Computed values

Formula & Space group & System & Functional & Remark & Result \\
\hline
θ-Al2O3 & #12 & Ga-vacancy pair (Ga_Al–V_O), charge +1, spin 1/2, on the Al site with 4 O at a mean 1.77 Å and the O site with 3 Al at a mean 1.83 Å, about Cs symmetry, nucleus: O with 3 Al at 1.77 to 1.89 Å, 3.39 Å from the atom with the most spin, mean of 2 alike & HSE06 & this charge is never the stable one & ¹⁷O A_iso -6.65 MHz; ¹⁷O dipolar hyperfine coupling T (A∥ = a_iso + 2T) -1.87 MHz; ¹⁷O nuclear quadrupole coupling e²Qq/h 3.60 MHz; asymmetry of the EFG tensor 0.12; Voronoi spin population of the atom 0.014 electrons; spin-up minus spin-down s occupation in the atom's PAW sphere 0.001 electrons \\
transition state of the gas-phase abstraction Pt(MeCp)(CH3)3 + CF3 → Pt(MeCp)(CH2)(CH3)2 + CHF3 & - & reaction path with 2S+1 = 2 & ωB97X-D3(BJ) & - & abs(ν_imag) 1533 cm^-1; sum of Hirshfeld charges on the atoms of the first reactant 0.08 e; fragment spin population of reactant 1 0.49 \\
amorphous In-Ga-Zn oxide (In:Ga:Zn = 3:1:1) & - & O atom (bonded to 2 In and 1 Ga; 3.00 Å from the defect) at interstitial H (charge -1; as H on metal; nearest metals Zn at 1.6 Å, In at 2.3 Å, In at 2.6 Å, Zn at 3.7 Å and Ga at 3.7 Å) & HSE06 on r2SCAN geometries & such values missed their lab check; a learned potential made the glass; usually not the lowest form at this charge; includes a lasting rearrangement of the glass & nuclear quadrupole coupling constant C_Q of ¹⁷O 4.68 MHz \\
amorphous InGaZnO4 generated with a cooling rate of 270 K/ps & - & O atom (bonded to 2 In and 2 Ga; 2.87 Å from the defect) at an O vacancy with one H 4.0 Å away (charge +1; as H on metal; the missing O was bonded to 1 In and 2 Zn; the metals nearest to the vacant site are Zn at 1.8 Å, In at 2.2 Å, Zn at 2.3 Å, In at 2.8 Å and Ga at 3.1 Å) & r2SCAN & such values missed their lab check; a learned potential made the glass; includes a lasting rearrangement of the glass & nuclear quadrupole coupling constant C_Q of ¹⁷O 3.64 MHz; asymmetry ηQ of the quadrupole coupling tensor 0.15 \\
MoSi2 thermal ALD using MoCl4 as the first precursor and SiH3Cl as the second, on the Mo/Si-terminated tetragonal MoSi2(110) substrate & - & doses: 10 Pa for 2 s then 100 Pa for 10 s, with 5 s purges & a mean-field microkinetic model on r2SCAN+rVV10//rev-vdW-DF2 (worse than guessing on published processes) & this model missed its lab check; some by-products' volatility is assumed; a dose's limit may be the assumed depth at some temperatures; near this end, the outcome rests on a by-product's vapour pressure, which is very unsure & upper edge of the ALD window within the scanned range of 50 to 400 °C 400 °C \\
zinc-blende CdS & F-43m & interstitial Ni & HSE06 & a lower state may be missing; this method missed its lab check on levels & free-to-bound emission linewidth at room temperature (electron capture in charge state +2) 0.39 eV \\
reaction NiCp(NO)* → Ni(Cp)* + NO* on Ni-terminated δ-Ni2Si(100) (axes b < a < c) precovered with 7.6 H per nm² & - & 1.05 nm² surface supercell & harmonic transition-state theory on r2SCAN+rVV10//rev-vdW-DF2 & the same calculation in rev-vdW-DF2 missed its lab check on clean surfaces' barriers; the layer rearranges into a higher form than its reference, and a lower one may exist; may be too fast, as any rise to the separated fragments isn't counted & base-10 logarithm of the forward reaction rate constant in s⁻¹ at 200 °C 7.2; base-10 logarithm of the forward reaction rate constant in s⁻¹ at 300 °C 8.3; base-10 logarithm of the forward reaction rate constant in s⁻¹ at 400 °C 9.0; log10 of the reactive sticking probability at 300 °C, assuming no blocking by the layer 0.0 \\
amorphous Ga2O3 & - & O atom (bonded to 3 Ga; 2.96 Å from the defect) at interstitial H (charge -1; as a hydroxyl; nearest metals Ga at 2.5 Å, Ga at 2.6 Å, Ga at 2.9 Å, Ga at 3.2 Å and Ga at 3.2 Å) & r2SCAN & not checked against measurements; a learned potential made the glass; it may ionize in a larger cell; metals trap two of the electrons; without the cell's charged background, about 0.2 eV higher per unit of positive charge; with the core hole its sign may differ & initial-state O 1s core-level shift (CLS) from the mean O binding energy in the defect-free film 0.70 eV; initial-state O 1s core-level shift (CLS) from the same atom's binding energy in the pristine structure 0.00 eV \\
Ge(100)-(2×1), with one Cl on each dimer atom, after replacing 6.3 Cl per nm² by F & - & removal of one surface atom as GeF2(g), 1.28 nm² cell & r2SCAN+rVV10 & not checked against measurements; an upper bound & minimum removal energy over the sites sampled, any ligands coming from the surface 2.93 eV \\
*HfF3 → *HfF2 + *F on the Hf/N-terminated HfN(100) facet & - & - & rev-vdW-DF2 & this method missed its lab check & activation barrier relative to the adsorbed reactant 1.02 eV \\
tetragonal Ta4N3 & #139 & Hf at the Ta position, rocksalt superstructure with ordered vacancies, minimum over the inequivalent sites & RPBE on r2SCAN geometries & not checked against measurements & Hf impurity formation energy, referenced to bulk Hf and bulk Ta -1.13 eV \\
wurtzite Al0.67Sc0.33N(0001) film sandwiched between two Pt(111) electrodes under short-circuit boundary conditions & - & 8 cation planes thick, ordered alloy with zigzag chains of the rarer cation, fcc Pt strained to fit the film, abrupt single-domain model, with Al in place of the metal of the electrode's first plane at its top interface & RPBE on r2SCAN+rVV10 geometries & not checked against measurements; an electrode reconstructed & up-minus-down polarization difference in n-type SBH, averaged over both electrodes -0.55 eV; energy per unit area for upward polarization relative to downward 3.93 J/m² \\
Sb diffusion along the (10-11)[1-210] symmetric tilt grain boundary in hcp Ru & - & - & r2SCAN & this method missed its lab check & energy difference between substitutional Sb and the most stable state of Sb there 0.00 eV; relative energy of the substitutional Sb–vacancy pair on Ru sites, referenced to the most stable Sb state there 1.35 eV \\
gas-phase dissociative ionization e⁻ + Si(NMe2)(OMe)2 → Si(OMe)2 + NMe2⁺ (rearranged) + 2 e⁻ & - & - & CCSD(T)//ωB97X-D3(BJ) & not checked against measurements & thermodynamic threshold energy at 0 K 7.69 eV \\
beta-Si3N4 & #176 & C-C pair (C_Si–C_Si), spin magnetic moments of 1 and 0 μB in charge states -1 and -2, respectively, metastable in charge state -1 & DD-r2SCAN & one charge is never the lowest (negative U); such values missed their lab check & free-to-bound emission linewidth at 0 K (electron capture in charge state -1) 0.69 eV; photoluminescence linewidth at 0 K for recombination of a valence-band hole with the defect in charge state -2 0.63 eV \\
zincblende GaAs & - & O-S pair (O_As–S_As), charge +1, spin 1/2, about Cs symmetry, nucleus: As with 4 Ga at 2.44 to 2.48 Å, 2.48 Å from the atom with the most spin, mean of 2 alike & r2SCAN on HSE06 geometries & this charge is never the stable one; the isotropic part lacks core polarization; in a test radical the isotropic part was over 25% off the all-electron value & ⁷⁵As isotropic hyperfine coupling constant a_iso 120 MHz; axial component T of the As-75 hyperfine tensor (A∥ = a_iso + 2T) 28.8 MHz \\